PbCd₂Se₂Te in Immm, no. 71
functional: r2SCAN
formation energy: -0.55 eV/atom

Hf₂TaV₃C₄ in P3̄m1, no. 164, in the Ti₂TaV₃C₄ lattice
functional: optB86b-vdW
net magnetic moment: 0.18 μB/atom

CoIn₆ in P4/mmm, no. 123, ε_[100] = -2%, uniaxial
functional: HSE06
density of states within about 0.2 eV of the Fermi level: 0.489 states/eV per atom
energy relative to the unstrained cell: 2.316 meV/atom
uniaxial stress, positive in tension: -1.467 GPa

CsCdAlP₂ in C2/m, no. 12
functional: PET-MAD-S 1.6 (machine-learned potential)
bulk modulus: 31 GPa

Ni₃Au in P6₃/mmc, no. 194, in the Ni₃In lattice
functional: PBEsol+DMFT
largest lasting moment of a d shell in the paramagnet: 0.434 μB
largest instantaneous moment of a d shell: 1.034 μB
mass enhancement of the quasiparticles: 2.916

Ti₄NiGaN₂ in P6̄m2, no. 187
functional: mTASK
density of states within about 0.2 eV of the Fermi level: 0.592 states/eV per atom

SrCaIrRh3 in R3m, +3% biaxial strain in the (11-20) plane
functional: PBEsol
density of states within about 0.2 eV of the Fermi level: 1.142 states/eV per atom
energy relative to the unstrained cell: 21.78 meV/atom
mean in-plane stress, positive in tension: 5.978 GPa

Ta₂CrRu in P4/mmm, no. 123
functional: PBEsol
remark: without LO-TO splitting
highest zone-center phonon frequency: 293 cm-1

Nb₂CoMo₆ in C2/m, no. 12
functional: SevenNet-l3i5 (machine-learned potential)
lowest optical phonon at the zone centre (negative if imaginary): 98.71 cm⁻¹

ScNiO₃ in Pnma, no. 62, antiferromagnetic order between adjacent (010) planes
functional: PBEsol
largest spin moment on one atom: 0.550 μB
energy relative to the ferromagnetic start: 9.89 meV per Ni atom

HfTiNbSn in P4mm, +1.6% biaxial strain in the (001) plane
functional: PET-OMAD-S (machine-learned potential)
volume: 19.4 Å³/atom

Fe₂Pt₇ in Fmmm, no. 69
functional: PBEsol+SOC
net magnetic moment: 0.88 μB/atom

SrPtP6 in C2/m
functional: vdW-DF
elastic Debye temperature: 285.9 K

Na₆AsPS₈ in Pm, no. 6, ε_[001] = +1%, uniaxial
functional: r2SCAN
remark: doubtful
mean electron effective mass: 2.03 m_e

Co₂Ir₃NiAl₆ in Pm, no. 6
functional: r2SCAN
volume: 12.6 Å³/atom

CuZn in Pmmn, no. 59
functional: PBEsol
remark: doubtful
mean Fermi velocity: 11.28 10⁵ m/s

NiRhPdGa in F4̄3m, no. 216
functional: WC
calculated band gap: 0.00 eV

Rb2FeSe2 in Ibam
functional: PBEsol
net magnetic moment: 0.80 μB/atom

LiTiIrSn in F4̄3m, no. 216
functional: PBEsol+DMFT
calculated band gap: 0.96 eV

Li₂TiBr₆ in P3̄1m, no. 162
functional: vdW-DF-C09
calculated smallest direct gap: 1.329 eV

YAgGa in C2/m, no. 12
functional: BEEF-vdW
density of states within about 0.2 eV of the Fermi level: 0.575 states/eV per atom

In₄Hf₂GeO₁₂ in P1, no. 1
functional: PET-MAD-S 1.6 (machine-learned potential)
volume: 11.9 Å³/atom

Pt₃TiTeSe₇ in Cm, no. 8
functional: LDA
density of states within about 0.4 eV of the Fermi level: 0.272 states/eV per atom

TiMoCN in P4/mmm, no. 123, in the TiZrCN lattice
functional: r2SCAN
calculated band gap: 0.00 eV